Calculations on CoNi₂Au₃Sn₆ (C2/m) with HSE06 yield a density of states within about 0.4 eV of the Fermi level of 0.351 states/eV per atom.
Calculations on Ge_Ga in Mn₂RhGa (F4̄3m) (1-in-8 replacement) with r2SCAN (remark: not the ground state) yield a density of states within about 0.4 eV of the Fermi level of 0.309 states/eV per atom, a spin polarisation near the Fermi level of 30.67 %, a net spin moment of the cell of 65.02 μB and a largest spin moment on one atom of 4.011 μB.